Computed values

r2SCAN run on WC [P-6m2], WC-type structure, in biaxial tension in (0001), equal strains in the plane, free along its normal finished: distance between the W-C neighbours that the load stretches most (at 0% biaxial strain) = 2.199 Å, distance between the W-C neighbours that the load stretches most (at 0.8% biaxial strain) = 2.207 Å, distance between the W-C neighbours that the load stretches most (at 2% biaxial strain) = 2.219 Å, distance between the W-C neighbours that the load stretches most (at 4% biaxial strain) = 2.240 Å, distance between the W-C neighbours that the load stretches most (at 6% biaxial strain) = 2.261 Å, distance between the W-C neighbours that the load stretches most (at 8% biaxial strain) = 2.283 Å